formula; system; functional; remark; thickness coupling coefficient kt² [%]
w-Al0.83Sc0.17N:Y with Y at 8.33% of cation sites; stress-free, one quasi-random Al36Sc8Y4N48 cell; GGA-PBEsol; the same calculation in r2SCAN+rVV10 missed its lab check; 16.8